Rb6H4IBr (C2/m); r2SCAN+rVV10; electron effective mass: 0.49 mₑ
tetragonal MoLiRbO4 (No. 82); PBEsol; electron effective mass: 2.13 mₑ
orthorhombic Al3InSb2Bi2 (No. 42); mBJ; electron effective mass: 0.04 mₑ
orthorhombic ZnCa2AsSb (No. 36); r2SCAN (remark: doubtful); electron effective mass: 0.30 mₑ